Simulation summary

## Mg3Cu8In (P3m1), tin dopant on a magnesium site (next to 12 Cu, 1 In and 3 Mg), 1 in 9
optB88-vdW results
density of states within about 0.4 eV of the Fermi energy: 0.340 states/eV per atom

## Ca3Ag2Ge4 (C2/m), antimony dopant on a germanium site (3-fold site), 1 in 12
r2SCAN results
density of states within about 0.4 eV of the Fermi energy: 0.330 states/eV per atom

## CaGeSeO6 (P312)
rVV10 results
effective mass of electrons: 0.52 m₀

## MgAs2 (I4122), calcium dopant on a magnesium site, 1 in 8
HSE06 results
calculated largest eigenvalue gap in the neighborhood of the Fermi level: 1.420 eV
calculated occupied-unoccupied gap: 1.420 eV